Computed values

uranium platinum antimonide U₃Pt₃Sb₄ [I4̄3d] by r²SCAN => crystallographic density D_x 12.68 g/cm^3, decomposition energy (negative if stable) -113 meV atom⁻¹, cohesive energy (E_coh) 5.24 eV per atom
(101) Tl₅Nb₂S₄Br₉ surface [Immm] by r2SCAN+rVV10 => surface formation energy 0.22 J/m^2
intermetallic Ti₃Co₂In₃ [P6̄2m] by r²SCAN => formation energy from the elements -0.28 eV per atom
strontium calcium oxide SrCa₃O₄ [C2/m] by r²SCAN => shear modulus G 74 GPa, Young's modulus 180 GPa
intermetallic Tm₅ZrIr₆ [Cmmm] by r²SCAN => volume per atom 18.7 Å^3/atom
intermetallic Mg₂Ag₅Sn [Pbam], interstitial aluminum (Alᵢ) by r²SCAN => insertion voltage for a single Al atom -0.47 V, relaxation volume of one Al interstitial 34.3 Å³, change in the cell's net magnetic moment due to a single aluminum interstitial 0.00 Bohr magnetons
hafnium zirconium tin oxide HfZr₂SnO₈ [P2] by r²SCAN => formation energy from the elements -3.25 eV per atom
Ti3Co20B6 [Fm-3m] by r²SCAN => net spin moment 0.81 μB per atom [expt.: Ti3Co20B6 (phase not stated): saturation moment per atom 0.469 μB (4.2 K, at 1.8 T)]
Ag3SnAs7 [P21/m] by r²SCAN => formation energy from the elements -0.01 eV per atom
Na₅H₇Se₄O₁₈ [P1̄] by r²SCAN => ion-clamped dielectric constant (r²SCAN) 2.43
orthorhombic Cu2GeSe3 [Imm2] by r²SCAN => particle elongation (Gibbs–Wulff construction) 1.04, degree of flatness of the equilibrium particle shape 1.121, average surface energy of the equilibrium crystal shape 0.34 J/m^2, energy of formation of a 5 nm nanocrystal -0.231 eV per atom, Wadell sphericity of the Wulff polyhedron 0.88
β-Ga₂Se₃ by r2SCAN+rVV10 => crystallographic density D_x 5.07 g/cm^3, decomposition energy (negative if stable) -24 meV atom⁻¹, cohesive energy (E_coh) 3.51 eV per atom [expt.: Ga2Se3 (phase not stated): cohesive energy 3.37 eV per atom (heats of formation)]